α-cristobalite SiO2(101) slab bearing 4.9 single silanols (≡Si-OH) per square nanometer of surface, band of the bend of OH bonded to Si (the 2nd highest in wavenumber of 4 such; one mode per cell) at the reacting site after the step O-H* + Si(nPr)(OMe)3 → O-Si(nPr)(OMe)2* + MeOH, simulation cell of 1.6 nm²
functional: rev-vdW-DF2
remark: not checked against measurements; the product may have lower forms
out-of-plane IR intensity per cell: 2.3 km/mol